Simulation summary

At the r2SCAN+U level, LiNiFeO3 (space group Pm) shows a maximum magnetic moment on an individual atom of 3.98 μB, a magnetization of 0.00 T and a min(E_non-FM) − E_FM of -96.1 meV per magnetic atom.
At the r2SCAN level, La3FeSb6 (space group C2/m) shows a cell volume per atom of 29.5 Å3/atom.
At the r2SCAN+rVV10 level, GdO(NO3) (space group Aem2) shows an E_form of -1.82 eV atom⁻¹.
At the r2SCAN+rVV10 level, ordered In0.5Al0.5Se (space group I4/mcm) shows a theoretical E_g of 0.00 eV.
According to r2SCAN, Tc2Al (space group I4/mmm) has a net magnetization of 0.00 μB per atom.
At the an independent-particle absorption spectrum (r2SCAN, shifted to HSE06's gap) level, Cs3PO3S (space group P2_1/m) (gap: HSE06, wavelength: 589, thickness: 500) shows a theoretical offset of the absorption edge above E_g of 0.24 eV, an index of refraction n for 589 nm light of 1.78 and a double refraction for 589 nm light of 0.062.
According to r2SCAN, NaLi2Pt2Zn3 (space group R3m) has an E_form of -0.47 eV atom⁻¹.
At the PBE level, Gd2Zn6Ge3 (space group P-62m) shows a maximum magnetic moment on an individual atom of 6.95 μB, a magnetization of 0.00 T, an absolute spin polarisation at the Fermi level of 0.0 % and a min(E_non-FM) − E_FM of -5 meV per magnetic atom.
At the r2SCAN+rVV10 level, NiSeS (space group P2_13) shows a maximum magnetic moment on an individual atom of 1.25 μB, a magnetization of 0.00 T and a min(E_non-FM) − E_FM of -111.1 meV per magnetic atom.
At the r2SCAN fit to orders level, LiFeS2 (space group P1) (transition: Curie) shows a Curie–Weiss temperature Θ_CW from exchange parameters fitted to magnetic orderings of -2150 K.
According to HSE06, InThF7 (space group Pmmm) has a theoretical E_g of 7.34 eV.
At the PBE level, rock-salt ThS shows an E_form of -1.86 eV atom⁻¹. Measurements on it find a formation enthalpy of -94.5 kcal/mol, or -2.05 eV/atom (single crystal, 298 K).